{"compound": "ScWN3", "space_group": "R3c", "system": "on the lattice of YWN3", "method": "r²SCAN", "mean NN distance [angstrom]": 1.970, "mean distance d_avg of the 6 nearest atoms from the Sc site [angstrom]": 2.302}
{"compound": "VMoS4", "space_group": "C2/m", "method": "HSE06+D3(BJ)", "heat of formation [eV atom⁻¹]": -1.05}
{"compound": "Pb5ZnSTe5", "space_group": "P3m1", "system": "on the lattice of Hg5ZnSTe5", "method": "HSE", "computed direct gap Eg,dir [eV]": 0.632}
{"compound": "ordered Hg0.75Zn0.25S0.5Se0.5", "space_group": "Cmm2", "system": "-3% uniaxial strain along [100], other dimensions held", "method": "r2SCANh", "computed direct gap Eg,dir [eV]": 0.615}
{"compound": "HfMnIr", "space_group": "Imma", "method": "PET-OMat-S (machine-learned potential)", "volume [Å³/atom]": 15.8}
{"compound": "Rb2SbSeCl5", "space_group": "I4mm", "method": "r²SCAN", "volume [Å³/atom]": 30.4}
{"compound": "Mg7S5Se2", "space_group": "R-3m", "system": "-2.4% biaxial strain in the (0001) plane", "method": "mBJ", "computed band gap [eV]": 2.86}
{"compound": "La4RhAg3", "space_group": "Pmm2", "method": "PET-MAD-S 1.6 (machine-learned potential)", "heat of formation [eV atom⁻¹]": -0.40}
{"compound": "RhAg3Pd2", "space_group": "P4/mmm", "method": "MACE-MPA-0 (machine-learned potential)", "lowest optical-branch frequency at the BZ center (negative for an imaginary mode) [cm⁻¹]": 58.51}
{"compound": "BaSeCl", "space_group": "Immm", "method": "r²SCAN", "heat of formation [eV atom⁻¹]": -2.27}
{"compound": "VCo2Pb", "space_group": "I4/mmm", "system": "on the lattice of VCo2Ge", "method": "r²SCAN", "remark": "doubtful", "incompressibility [GPa]": 377}
{"compound": "PtCo2PdNi4", "space_group": "Pmmm", "method": "MACE-MPA-0 (machine-learned potential)", "shear modulus (VRH average) [GPa]": 97.64, "Young's modulus (Voigt–Reuss–Hill average) [GPa]": 252.4, "νH": 0.292, "speed of sound (longitudinal, polycrystalline) [km s⁻¹]": 5.479, "polycrystalline shear wave velocity [km s⁻¹]": 2.967, "ΘD (elastic) [K]": 427.7}
{"compound": "K4InBrCl4", "space_group": "Cm", "system": "+2.4% biaxial strain in the (001) plane", "method": "r²SCAN", "remark": "doubtful", "electron effective mass [m₀]": 0.70}
{"compound": "TiCr2S6", "space_group": "C2/m", "system": "-0.75% uniaxial strain along [010]", "method": "TASK", "average DOS within approximately ±0.2 eV of the Fermi level [states/eV per atom]": 0.379, "spin polarization ratio near the Fermi energy [%]": 55.82, "largest atomic spin magnetic moment [Bohr magnetons]": 3.008}
{"compound": "hcp Ar", "method": "HSE06+D3", "remark": "doubtful", "directionally averaged hole effective mass (harmonic mean) [m₀]": 3.769}
{"compound": "LiO2F", "space_group": "P42/ncm", "method": "rev-vdW-DF2", "remark": "doubtful", "volume [Å³/atom]": 13.4}
{"compound": "Ta3Ti2W3", "space_group": "Immm", "system": "-0.8% uniaxial strain along [001]", "method": "r2SCAN+SOC", "average DOS within approximately ±0.2 eV of the Fermi level [states/eV per atom]": 0.993}
{"compound": "Y2CoWO6", "space_group": "R-3", "system": "spins ferromagnetic", "method": "r2SCAN+rVV10", "magnetic moment [Bohr magnetons per atom]": 0.30}
{"compound": "WZn6", "space_group": "Fm-3m", "method": "DFT-LDA", "average DOS within approximately ±0.2 eV of the Fermi level [states/eV per atom]": 0.562}
{"compound": "RuPtCu2Al2", "space_group": "Fmm2", "method": "PET-OMAD-S (machine-learned potential)", "remark": "without LO-TO splitting", "top zone-centre optical mode [cm⁻¹]": 379}
{"compound": "Li2SiO3", "space_group": "Cmc21", "method": "PBEsol+D3(BJ)", "remark": "doubtful: it includes the strain energy of another functional's geometry", "heat of formation [eV atom⁻¹]": -2.59, "observed": "formation enthalpy -1648.5 kJ/mol, or -2.8476 eV/atom (298 K)"}
{"compound": "HfNi6Ge6", "space_group": "P6/mmm", "method": "r²SCAN", "lattice constant a [angstrom]": 5.068, "unit-cell edge length c [angstrom]": 7.721, "crystallographic density Dx [g/cm^3]": 9.342, "mean NN distance [angstrom]": 2.444, "shortest Ni nearest-neighbour distance [angstrom]": 2.419, "longest Ni bond length in the first coordination shell [angstrom]": 2.628}
{"compound": "AlB2-type TiB2", "space_group": "P6/mmm", "method": "RPA@PBEsol", "remark": "doubtful: it includes the strain energy of another functional's geometry", "heat of formation [eV atom⁻¹]": -1.06, "observed": "formation enthalpy -323.8 kJ/mol (298 K)"}
{"compound": "Ti3Te4", "space_group": "C2/m", "system": "at 4.5 GPa", "method": "r²SCAN", "average DOS within approximately ±0.2 eV of the Fermi level [states/eV per atom]": 0.701}